At the r2SCAN+rVV10 level, Sc$_2$MnPt$_9$ (I4/mmm, tetragonal) (I4/mmm order with 67% unlike pairs) (remark: not the ground state; doubtful: it includes the strain energy of another functional's geometry) shows a total energy with respect to the P4/mmm-ordered phase of 11.04 meV/atom.
According to SevenNet-l3i5 (machine-learned potential), Ir$_3$CuAl$_4$ (I4/mmm, tetragonal) (I4/mmm order with 42% unlike pairs) has a total energy with respect to the P4/mmm-ordered phase of 17.66 meV/atom.
According to r²SCAN, Mn$_2$CoPd$_9$ (I4/mmm, tetragonal) (I4/mmm order with 67% unlike pairs) (remark: doubtful: it includes the strain energy of another functional's geometry) has a total energy with respect to the P4/mmm-ordered phase of -3.662 meV/atom.
According to HSE06, InGaSe$_2$ (Fd$\bar{3}$m, cubic) (remark: doubtful: it includes the strain energy of another functional's geometry) has a total energy with respect to the P4/mmm-ordered phase of -24.99 meV/atom.
At the optB88-vdW level, Ta$_3$NbMo$_2$ (I4/mmm, tetragonal) (I4/mmm order with 67% unlike pairs) (remark: doubtful: it includes the strain energy of another functional's geometry) shows a total energy with respect to the P4/mmm-ordered phase of 10.81 meV/atom.
At the vdW-DF level, Pd2AgCu3 (I4/mmm) (I4/mmm order with 56% unlike pairs) (remark: doubtful: it includes the strain energy of another functional's geometry) shows a total energy with respect to the P4/mmm-ordered phase of -3.656 meV/atom.
According to mBEEF, HfPt$_6$Ag (Amm2, orthorhombic) (remark: doubtful: it includes the strain energy of another functional's geometry) has a total energy with respect to the P4/mmm-ordered phase of 10.35 meV/atom.
According to SevenNet-l3i5 (machine-learned potential), Pt2Ni9Ge (I4/mmm) (I4/mmm order with 56% unlike pairs) has a total energy with respect to the P4/mmm-ordered phase of 20.85 meV/atom.
At the HSE06 level, MgZrGa$_6$ (Cm, monoclinic) (remark: doubtful: it includes the strain energy of another functional's geometry) shows a total energy with respect to the P4/mmm-ordered phase of -2.544 meV/atom.
At the r2SCAN+rVV10 level, Ni$_9$ZnSb$_2$ (I4/mmm, tetragonal) (I4/mmm order with 67% unlike pairs) (remark: doubtful: it includes the strain energy of another functional's geometry) shows a total energy with respect to the P4/mmm-ordered phase of 7.712 meV/atom.
At the PET-OMat-S (machine-learned potential) level, AuAgSn$_4$ (R$\bar{3}$m, rhombohedral) shows a total energy with respect to the P4/mmm-ordered phase of 0.341 meV/atom.
At the vdW-DF3-opt2 level, TaNbAl$_6$ (Amm2, orthorhombic) (remark: doubtful: it includes the strain energy of another functional's geometry) shows a total energy with respect to the P4/mmm-ordered phase of -0.127 meV/atom.